- hexagonal Ti<sub>4</sub>AlC<sub>3</sub> (P6<sub>3</sub>/mmc), dilute Cu dopant: r²SCAN copper heat of solution 1.10 eV, solution enthalpy ΔH<sub>sol</sub> of Cu at the solid solubility limit 1.26 eV, V(cell with one Cu solute) − V(pristine cell) -1.4 Å³, heat of solution at saturation minus that from the element 0.16 eV
- olivine-type calcium thiosilicate: r²SCAN shear modulus 21 GPa, Young's modulus 54 GPa
- cubic In<sub>4</sub>Sb<sub>3</sub>As (P-43m): r2SCAN+rVV10 ρ 5.66 g/cc, energy above the convex hull of competing phases 15 meV atom⁻¹, cohesive energy 2.98 eV/atom
- orthorhombic CsErZnTe<sub>3</sub> (041) (Cmcm): r²SCAN surface energy 0.31 J/m²
- Cu4Al (P213): r²SCAN heat of formation -0.12 eV/atom
- monoclinic Hf<sub>5</sub>ZrN<sub>4</sub> (C2/m): r²SCAN net spin moment 0.00 Bohr magnetons per atom
- rhombohedral UNbC<sub>2</sub> (R-3m): r²SCAN heat of formation -0.55 eV/atom
- Zn3MoN4 (Pmn21): G0W0 with the Bethe-Salpeter equation (from r2SCAN) (remark: estimated for the indirect exciton, with the direct one at 3.26 eV) theoretical E<sub>g</sub>^opt (G0W0+BSE) 3.02 eV
- orthorhombic Y<sub>5</sub>Te<sub>3</sub> (Pnma): r²SCAN shear modulus 29 GPa, Young's modulus 74 GPa
- β-magnesium pyrovanadate: DD-RSH-CAM theoretical band-gap energy 6.12 eV
- orthorhombic CaNbO<sub>3</sub>: r2SCAN+rVV10 bulk elastic modulus 183 GPa
- tetragonal Zr<sub>2</sub>TiO<sub>6</sub> (P4<sub>2</sub>/mnm): r²SCAN bulk elastic modulus 220 GPa
- MnPd2 (Cmmm), (001) surface: r²SCAN surface energy 1.74 J/m²
- chalcopyrite MgSnAs<sub>2</sub>: r2SCAN+rVV10 heat of formation -0.40 eV/atom
- orthorhombic Cu<sub>2</sub>HgIn<sub>2</sub>S<sub>5</sub> (C222<sub>1</sub>): HSE06 theoretical band-gap energy 0.94 eV
- MnNb8Mo3O32 (P1), (001) surface: r²SCAN (remark: may be polar) surface energy 0.70 J/m²
- trigonal Ca<sub>2</sub>Ga<sub>2</sub>O<sub>2</sub>Se<sub>3</sub> (P-3m1): HSE06 theoretical band-gap energy 0.77 eV
- GeSb2Se4 (R-3m): HSE06 theoretical smallest direct band-gap energy E<sub>g</sub>,dir 0.19 eV, theoretical band gap with SOC 0.07 eV
- tetragonal In<sub>3</sub>AlAs<sub>4</sub> (I-42m): r2SCAN+rVV10 V/N 26.6 Å3/atom
- monoclinic CoTaTe<sub>2</sub> (P2<sub>1</sub>/c): r2SCAN+rVV10 bulk elastic modulus 41 GPa
- LaPrCr2O6 (Pmc21), (010) surface: band alignment (HSE06, as a correction to r2SCAN+rVV10) (remark: 4f levels left out) HSE06 limiting injection barrier from Si 0.71 eV, VBO relative to Si (HSE06, lowest-energy facet, positive for a VBM below that of Si) 0.71 eV, HSE06 electron injection barrier from silicon at the most stable face 2.58 eV
- CdGa4As4Se (R3m): r²SCAN ρ 5.37 g/cc, energy above the convex hull of competing phases 24 meV atom⁻¹, cohesive energy 3.14 eV/atom
- tetragonal LuFe<sub>2</sub>Si<sub>2</sub> (001) (I4/mmm): r²SCAN work function Φ 2.89 eV
- hexagonal Sr<sub>2</sub>ZnSn<sub>3</sub> (P6<sub>3</sub>/mmc): r²SCAN mean formation energy of a set of vacancies 0.73 eV
- TaNb2Ru3 (Pmma): r²SCAN elongation of the equilibrium morphology 1.01, flatness of the Wulff construction 1.07, area-weighted mean surface energy from the Wulff construction 2.448 J/m², 5 nm particle formation energy -0.039 eV/atom
- orthorhombic YAlO<sub>3</sub> (yttrium orthoaluminate) (Pnma): r2SCAN for the defects, against the other code's G0W0 band edges p-type Fermi-level pinning energy relative to the G₀W₀ valence band maximum 1.54 eV, n-type Fermi-level limit below the G₀W₀ conduction band edge 2.04 eV
- orthorhombic Er<sub>2</sub>InSe (Cmcm): HSE06 (remark: 4f levels left out) theoretical band-gap energy 0.00 eV
- monoclinic CuPt<sub>2</sub>S<sub>4</sub> (100) (P2/m): r²SCAN surface energy 0.86 J/m²
- tetragonal SrMg<sub>8</sub>Hg<sub>3</sub>Zn<sub>4</sub>S<sub>16</sub> (I-4m2): r2SCANh theoretical band-gap energy 2.92 eV
- rhombohedral NdBiAl<sub>2</sub>O<sub>6</sub> (R3): HSE06 heat of formation -2.73 eV/atom
- tetragonal Mg<sub>2</sub>HgCdSe<sub>4</sub> (I-42m): r2SCAN+rVV10 elongation of the equilibrium morphology 1, flatness of the Wulff construction 1.16, fraction of the Wulff shape covered by the predominant {hkl} family 52 %, area-weighted mean surface energy from the Wulff construction 0.50 J/m², 5 nm particle formation energy -0.843 eV/atom, sphericity (Wulff construction) 0.91
- Y6Se3S2 (R-3m): r²SCAN ρ 5.22 g/cc, energy above the convex hull of competing phases 13 meV atom⁻¹, cohesive energy 5.39 eV/atom, D(E<sub>F</sub>) 0.44 per eV per atom